{"formula": "BiMg2MnO6", "sg": "Cmcm", "xc": "r²SCAN+U", "valence-band separation Ev1 − Ev2 within the VBM spin channel [eV]": 0.05}
{"formula": "NiAc2O4", "sg": "I4/mmm", "xc": "r²SCAN+U", "valence-band separation Ev1 − Ev2 within the VBM spin channel [eV]": 0.45}
{"formula": "InFeCu2S4", "sg": "I-42m", "xc": "r²SCAN", "valence-band separation Ev1 − Ev2 within the VBM spin channel [eV]": 0.07}
{"formula": "Pr2Mn3Sb4S12", "sg": "P-1", "xc": "r²SCAN", "valence-band separation Ev1 − Ev2 within the VBM spin channel [eV]": 0.06}
{"formula": "FeRb3Br5", "sg": "Ibam", "xc": "r²SCAN+U+rVV10", "valence-band separation Ev1 − Ev2 within the VBM spin channel [eV]": 0.25}
{"formula": "stringhamite (CaCuSiO4·H2O)", "xc": "r²SCAN", "valence-band separation Ev1 − Ev2 within the VBM spin channel [eV]": 0.00}
{"formula": "CoPr2BaS5", "sg": "I4/mcm", "xc": "r²SCAN", "valence-band separation Ev1 − Ev2 within the VBM spin channel [eV]": 0.17}
{"formula": "Ir2LaO6", "sg": "P-31m", "xc": "r²SCAN", "valence-band separation Ev1 − Ev2 within the VBM spin channel [eV]": 0.00}
{"formula": "cesium trichlorochromate(II)", "sg": "C2/c", "xc": "r²SCAN+U+rVV10", "valence-band separation Ev1 − Ev2 within the VBM spin channel [eV]": 0.00}
{"formula": "Mn3Cs4F10", "sg": "I4/mmm", "xc": "r²SCAN+U", "valence-band separation Ev1 − Ev2 within the VBM spin channel [eV]": 0.00}
{"formula": "PdNa6F8", "sg": "Fm-3m", "xc": "r²SCAN", "valence-band separation Ev1 − Ev2 within the VBM spin channel [eV]": 0.00}
{"formula": "AlCmO3", "sg": "R-3c", "xc": "r²SCAN", "valence-band separation Ev1 − Ev2 within the VBM spin channel [eV]": 0.01}